Computed values

crystal	symmetry	case	theory	longest distance from Rb to its first shell of neighbours [Å]	mean transverse strain [%]
CsRb2InBr4	P2/m	+3.6% uniaxial strain along [010]	r2SCAN	3.543	-1.363